Rb$_{12}$Sc$_{3}$In$_{11}$O$_{26}$ (space group R3, rhombohedral)
functional: r2SCAN meta-GGA
modulus of rigidity: 49 GPa
E-modulus: 126 GPa

Ti4Ge3Si (space group P21/m)
functional: r2SCAN meta-GGA
modulus of rigidity: 85 GPa
E-modulus: 212 GPa

Pd$_{17}$Se$_{2}$ (space group Amm2, orthorhombic)
functional: r2SCAN meta-GGA
modulus of rigidity: 28 GPa
E-modulus: 80 GPa

Cu$_{2}$Ti$_{6}$O$_{13}$ (space group C2/m, monoclinic)
functional: r2SCAN+U
modulus of rigidity: 39 GPa
E-modulus: 108 GPa

Rb$_{3}$As$_{2}$Cl$_{9}$ (space group P6$_{3}$/mmc, hexagonal)
functional: r2SCAN meta-GGA
modulus of rigidity: 6 GPa
E-modulus: 16 GPa

SnGe$_{2}$ (space group Imm2, orthorhombic)
functional: r2SCAN meta-GGA
modulus of rigidity: 41 GPa
E-modulus: 99 GPa

CeAl$_{2}$N$_{3}$ (space group Cmc2$_{1}$, orthorhombic)
functional: r2SCAN meta-GGA
modulus of rigidity: 73 GPa
E-modulus: 190 GPa

Hf$_{2}$Al (space group P6$_{3}$/mmc, hexagonal)
functional: r2SCAN meta-GGA
modulus of rigidity: 66 GPa
E-modulus: 168 GPa

BaIr$_{4}$Al$_{4}$ (space group P4/nmm, tetragonal)
functional: r2SCAN+rVV10
modulus of rigidity: 55 GPa
E-modulus: 133 GPa

TiCuSi (space group P-62m, hexagonal)
functional: r2SCAN meta-GGA
modulus of rigidity: 100 GPa
E-modulus: 245 GPa

KTa$_{8}$C$_{4}$Se$_{8}$ (space group P-3m1, trigonal)
functional: r2SCAN meta-GGA
modulus of rigidity: 25 GPa
E-modulus: 63 GPa

GdHfTaO$_{6}$ (space group Pna2$_{1}$, orthorhombic)
functional: r2SCAN meta-GGA
modulus of rigidity: 89 GPa
E-modulus: 229 GPa